| crystal | space group | case | functional | remark | result |
|---|---|---|---|---|---|
| gaseous Hf(OMe)4(OMe2) | - | name: (dimethyl ether)tetramethoxohafnium | binary-encounter-Bethe (BEB) theory on G0W0 levels//ωB97X-D3(BJ) | not checked against measurements | maximum total electron-impact ionization cross section 32.9 Å²; electron energy at the ionization cross section maximum 80 eV |
| hydroxylated α-Al2O3(0001) surface with 15.3 bridging OH groups per nm² | - | Co atom (in C5H5Co; bonded to 5 C, and to 3 O of the surface) of the adsorbed product of the step O-H* + CoCp2 → O-Co(C5H5)* + CpH, at a coverage of 0.73/nm² | r²SCAN ΔSCF on r²SCAN+rVV10 geometries | its lab check passed, but had no case like this; the program warned about the relaxation's electronic state; its calibration, in a metal, may not carry over; the product may have lower forms; less sure, as electrons probably drifted into a level that the hole pulls down; about the mean of a spin-split line; functionals disagree widely; less sure for a transition metal in a compound | E_B(Co 2p3/2) (adsorbate-free surface E_vac = 0, calibrated to one experimental line) 784.17 eV |
| amorphous In-Zn oxide (In:Zn = 1:3) | - | O atom (bonded to 3 In and 1 Zn; 2.50 Å from the defect) at an O vacancy holding two H (charge +2; as one H on metal and a hydroxyl; the missing O was bonded to 1 In and 3 Zn; nearest metals In at 1.9 Å, Zn at 2.2 Å, Zn at 2.2 Å, Zn at 2.3 Å and In at 3.3 Å) | LAK on r²SCAN geometries | such values missed their lab check; a learned potential made the glass | C_Q(¹⁷O) 2.91 MHz |
| Ge(110):H with one H per top Ge | - | etch step (*Ge)(*GeH)2Ge• + HCl(g) → (*Ge)(*GeH)2GeCl + H(g) (the dangling bond taking Cl from HCl), in-plane supercell area: 1.36 nm2 | HSE06-D3(BJ)//r²SCAN+rVV10 | not checked against measurements | binding energy of the reactant on the surface before reaction (negative if bound) -0.26 eV; reaction energy from the separated reactants to the separated products 0.67 eV |
| initially clean TiN(100) with 8.4 H atoms added per nm² | - | recoil ejection of TiH from the surface, simulated at 0 K in a 0.71 nm² cell, one trajectory: TiH (4 Ti-N and 1 Ti-H bonds to the surface, Ti 2.78 Å below the highest atom) kicked as a whole along the outward normal with 8.8 eV | r²SCAN molecular dynamics | - | increase in potential energy at t = 108.99 fs 7.33 eV; increase in potential energy at t = 138.99 fs 7.43 eV; increase in potential energy at t = 174.99 fs 7.50 eV; increase in potential energy at t = 216.99 fs 7.56 eV |
| fluorinated m-HfO2(-111) with 18.3 F/nm² | - | reaction Hf(hfac)* + F* + Hhfac(g) → Hf(hfac)2* + HF(g) at a top Hf atom (originally bonded to 6 F; already out on the surface, 6.3 Å from its lattice site), reconstructed surface, 1.31 nm² cell | ωB97M-V//r²SCAN+rVV10 | not checked against measurements; crowded by its periodic images; the surface has many rebuilt forms, and lower ones may exist; the surface is metastable, as it has a lower form | ligand-uptake reaction energy -1.08 eV |
| gas-phase dissociative ionization e⁻ + Cu(nacnac)(SMe2) → Cu(SMe2) + nacnac⁺ (rearranged) + 2 e⁻ | - | nacnac: N,N'-dimethyl-2,4-pentanediiminato | PBE0-D3(BJ)//ωB97X-D3(BJ) | not checked against measurements | thermochemical onset at 0 K 8.21 eV |
| β-gallium sesquioxide | C2/m | Ge–Ti defect pair (Ge(Ga)–Ti(Ga)), charge +1, spin 1/2, on the Ga site with 4 O at a mean 1.84 Å and the Ga site with 6 O at a mean 2.00 Å, about C1 symmetry, nucleus: Ga with 6 O at 1.93 to 2.04 Å, 3.11 Å from the atom with the most spin | r²SCAN on HSE06 geometries | - | e²qQ/h for ⁶⁹Ga 14.2 MHz; site spin magnetisation (Voronoi-cell integration) 0.006 electrons |
| bare Mo(110) | - | I atom (bonded to 3 Mo of the surface; one of 4 alike) of reacted SiI4 (split into Si (on Mo) and 4 × I (on Mo)), coverage 0.89 per nm² | r²SCAN ΔSCF on r²SCAN+rVV10 geometries | not checked against measurements; other products may be lower | I 3d5/2 binding energy shift relative to I bonded to Si in gas-phase SiI4 (work function of the adsorbate-free surface added) -1.83 eV; I 3d5/2 BE shift, initial-state part (adsorbate-free surface WF added, reference: I bonded to Si in gas-phase SiI4) 0.79 eV; I 3d5/2 BE shift due to final-state effects, referenced to I bound to Si in SiI4 vapor (WF of the adsorbate-free surface added to the BE) -2.62 eV |
| elemental silicon | - | Zn–Li defect pair (Zn(Si)–Li(i)), charge 0, spin 1/2, about C1 symmetry, nucleus: Si with 4 Si at 2.36 to 2.37 Å, 7.69 Å from the atom with the most spin | r²SCAN on HSE06 geometries | probably depends on the cell's size; the isotropic part lacks core polarization | isotropic part of the ²⁹Si hyperfine tensor -9.05 MHz; axial spin-dipolar term b of the ²⁹Si A-tensor (A∥ = a_iso + 2b) -3.13 MHz |
| hydroxylated m-ZrO2(-111) at a bridging OH coverage of 4.5 nm⁻² | - | surface Zr atom (bonded to 6 O, and to O of the adsorbate; 1.6 Å below the adsorbate-free surface's top heavy atom) beside intact adsorbed CO2, at a coverage of 0.75/nm² | HSE06 ΔSCF on r²SCAN+rVV10 geometries | its lab check passed, but had no case like this; a bond of the surface opens; less sure for a transition metal in a compound | Zr 3d5/2 core-level shift with respect to the substrate line 0.09 eV |
| the gas-phase ion-pair formation e⁻ + PPhCl2 → PCl2⁻ + Ph⁺ + e⁻ | - | - | CCSD(T)//ωB97X-D3(BJ) | not checked against measurements | thermochemical onset at 0 K 10.06 eV |
| intermediate of the gas-phase ligand exchange Ni(acac)2 + Al(CH3)3 → Ni(acac)(CH3) + Al(acac)(CH3)2 | - | triplet, with both the old and the new bonds; acac: acetylacetonate | ωB97X-D3(BJ) | - | scissile Ni–O bond distance 2.01 Å; MBO(Ni–O) for the bond broken during the reaction 0.70; scissile Al–C bond distance 2.05 Å; MBO(Al–C) for the bond broken during the reaction 0.78; Ni-C internuclear distance for the bond formed in going from reactants to products 2.30 Å; Mayer bond index of the Ni-C bond that the reaction creates 0.37 |
| the gas-phase dissociative electron attachment e⁻ + S(NEtMe)2 → S(NEtMe)⁻ + NEtMe | - | - | r²SCAN-D4//ωB97X-D3(BJ) | not checked against measurements | thermochemical onset at 0 K 0.62 eV |
| non-crystalline In-Zn oxide of metal composition In:Zn = 2:1 | - | O atom (bonded to 4 In and 1 Zn; to 3 In and 1 Zn without the defect; 3.40 Å from the defect) at an O vacancy holding one H (charge -1; as H on metal; the missing O was bonded to 3 In and 1 Zn; nearest metals In at 1.8 Å, In at 2.3 Å, Zn at 2.7 Å, In at 3.7 Å and In at 3.8 Å) | r²SCAN | not checked against measurements; a learned potential made the glass; it may ionize in a larger cell; metals trap two of the electrons, and in HSE06 such forms are almost never as stable as charge +1; without the cell's charged background, about 0.2 eV higher per unit of positive charge; with the core hole its sign may differ | initial-state O 1s core-level binding energy shift relative to the O average in the defect-free film 0.34 eV; O 1s binding energy shift in the initial-state approximation, relative to the same atom without the defect 0.18 eV |
| Pt at the fcc Rh Σ5 (310)[001] symmetric tilt GB | - | Rh substitutional site, 1.8 Å off the boundary plane, 1 solute/0.91 nm² | r²SCAN | this method missed its lab check | energy of the segregated solute minus that of the solute on a substitutional site in bulk Rh -0.05 eV |
| zinc-blende GaP | F-43m | Si on Ga's site next to Te on P's site, charge +1, spin 1/2, about C3v symmetry, nucleus: Si with 3 P at 2.24 Å and 1 Te at 2.87 Å, part of the defect and with the most spin | DD-PBE0 on HSE06 geometries | this charge is never the stable one | site spin magnetisation (Voronoi-cell integration) 0.385 electrons |
| a single Ru adatom at an A step (with a square microfacet), with Ti in every third site of its edge, of Ru(0001) | - | - | transition-state theory on r²SCAN+rVV10 with PBEsol's prefactor | this method missed its lab check on barriers; the adatom is metastable, as it's lower once it enters or rearranges the surface; the slab's magnetism may be an artefact; the added element's arrangement is assumed | intralayer hop rate per path on the terrace, 25 °C 2100 s⁻¹; intralayer hop rate per path on the terrace, 100 °C 150000 s⁻¹; intralayer hop rate per path on the terrace, 250 °C 1.9e+07 s⁻¹; intralayer hop rate per path on the terrace, 400 °C 2.8e+08 s⁻¹ |
| the gas-phase abstraction MoH2(EtCp)2 + CH3 → MoH(EtCp)2 + CH4 | - | - | r²SCAN-D4//ωB97X-D3(BJ) | the same calculation in ωB97M-V missed its lab check on activation energies | enthalpy of activation at 298 K (doublet pathway, from separated reactants) -0.8 kJ/mol |
| (101) surface of α-cristobalite SiO2 with 4.9 fluorine atoms per square nanometer | - | etch step (*O)2SiF2 + ClF3(g) → (*O)SiF3 + *OClF2 (ClF3 breaking the Si-O back bond; once the site has reacted with 1 HF), lateral cell size: 1.63 nm² | r²SCAN+rVV10 | - | new Si-F bond length in the product 1.57 Å; new O-Cl bond length in the product 1.82 Å |
| aluminium nitride | F-43m | brittle cleavage parallel to the (111) crystallographic plane, split across an interplanar gap of 1.89 Å, exposing aluminum on one face and nitrogen on the opposite face | HSE06 on r²SCAN geometries | not checked against measurements; may depend on the slab's thickness | relaxed cleavage energy (sum over both faces, 1×1 cell) 7.68 J/m² |
| hydroxylated m-HfO2(001) at a bridging OH coverage of 7.6 nm⁻² | - | surface Hf atom (bonded to 6 O, and to O of the adsorbate; 1.1 Å below the adsorbate-free surface's top heavy atom) beside intact adsorbed H2O2, at a coverage of 0.95/nm² | HSE06 ΔSCF on r²SCAN+rVV10 geometries | its lab check passed, but had no case like this; less sure for a transition metal in a compound | Hf 4f7/2 core-level shift with respect to the substrate line 0.01 eV |
| Cd-doped 4H-SiC (P6₃mc, 3.0×10²¹ cm⁻³, 6.25% of Si sites substituted) | - | periodically repeated neutral dopants, h site coordinated by 4 C, r2SCAN lattice constants of the pristine host, site symmetry 3m, no SOC | r²SCAN | not checked against measurements; another form is close in energy, and other methods may prefer it; one dopant per cell can't show mixed charge states | host-band free-carrier count per dopant 0.00 |
| reaction AlCpI2* → AlCpI* + I* on Al/Co-terminated CoAl(110) | - | - | r²SCAN+rVV10//rev-vdW-DF2 | the same calculation in rev-vdW-DF2 missed its lab check; close to its periodic image, so may depend on the cell's size; the slab's lower magnetic state isn't used | saddle-point energy with respect to the gaseous reactant -4.15 eV |
| bare, unpassivated (001) surface of the C54 polymorph of TiSi2 | - | C atom (in C5H5; bonded to H and 2 C, and to Ti of the surface; one of 5 alike) of reacted HfCp(NMe2)3 (split into C6H18HfN3 (on Si and Ti) and C5H5 (on Ti)), at a coverage of 0.64/nm² | PBEsol ΔSCF on r²SCAN+rVV10 geometries | not checked against measurements; the thin slab distorts; the surface is metastable, as it has a lower form; other products may be lower | core-level C 1s binding-energy shift (relative to C bonded to H, 2 C and Hf in gaseous HfCp(NMe2)3, after adding the adsorbate-free surface's work function) -1.62 eV |
| splitting of surface-bound SiH3N(CH3)2 into surface-bound SiH2N(CH3)2 and one hydrogen adatom on the nickel/silicon-terminated (010) face of NiSi (b the shortest axis, c the longest) | - | - | harmonic transition-state theory on r²SCAN+rVV10//rev-vdW-DF2 | the same calculation in rev-vdW-DF2 missed its lab check on barriers | base-10 logarithm of the forward reaction rate constant in s⁻¹ at 200 °C 13.0; base-10 logarithm of the forward reaction rate constant in s⁻¹ at 300 °C 13.0; base-10 logarithm of the forward reaction rate constant in s⁻¹ at 400 °C 13.1; log10 of the reverse rate constant in s⁻¹ at 300 °C, per site at unit coverages 5.9; reactive sticking coefficient at 300 °C (log10) 0.0 |
| fluorine adatom on Si-terminated Mo3Si(110) bearing 14.8 preadsorbed fluorine atoms per square nanometre | - | periodic surface cell of 1.35 square nanometres | r²SCAN+rVV10//rev-vdW-DF2 | the same calculation in rev-vdW-DF2 missed its lab check on clean surfaces; the surface itself rearranges; the layer has a lower arrangement that the search missed; may include a further rebuilding of the surface | binding energy to the surface (negative if bound) -4.62 eV |
| P42/nmc-phase ZrO2 whose cation sites are 12.5% Al and whose O sites are 3.12% vacant, the vacancies compensating the dopant | - | ε_xx = ε_yy = 0% referred to the polar phase's (001) plane, this phase's own lowest-energy orientation, one SQS realization, Zr28Al4O62 | r²SCAN+rVV10 | the tetragonal cell is distorted, and is tetragonal only on average | volumetric mass density 5.669 g/cm3; effective polar vibrational mode frequency 278 cm^-1 |
| an SnS-type monolayer of PbSnSeTe (Sn and Se above, Pb and Te below) | - | lowest form kept from a search in a 2×2 cell, on the polar form's lattice, space group Cmm2 | r²SCAN+rVV10 | not checked against measurements; only roughly relaxed, and may have returned to the polar or another known form | relative energy (polar phase set to zero) -11.00 meV per 4-atom cell; absolute value of the vacuum-level step across it 0.38 V; vertical centre-to-centre distance between the highest and lowest atoms 2.95 Å |
| initially bare rutile SnO2(110) surface at HBr coverage of 3.1 nm⁻² | - | removal of one surface atom as SnBr4(g), in-plane supercell area: 1.29 nm2 | rev-vdW-DF2//r²SCAN+rVV10 | not checked against measurements; an upper bound; sensitive to the slab's thickness | lowest-energy removal cost among the sites examined, any ligands taken off the surface 6.42 eV |
| WOF4 on CH3-precovered (4.8 nm⁻²) Si-terminated tetragonal WSi2(112) | - | periodic surface cell of 1.24 square nanometres | RPBE//rev-vdW-DF2 | the same calculation in rev-vdW-DF2 missed its lab check on clean surfaces | binding energy to the surface (negative if bound) 0.05 eV |
| solid Zn(C18H24N3)2 (C18H24N3 has SMILES CC(C)(C)c1cccc([N-]c2cccc(C(C)(C)C)n2)n1) | - | crystallizing as discrete molecules in P21, with Z = 4 for the primitive cell | r²SCAN-D4//rev-vdW-DF2 | the same calculation in rev-vdW-DF2 missed its lab check on differences between like compounds | sublimation energy at 0 K without ZPE 175.0 kJ/mol; enthalpy of sublimation at 298 K, estimated as the static sublimation energy minus 2RT 170.0 kJ/mol; DFT-D4 dispersion term in the electronic sublimation energy 127.8 kJ/mol |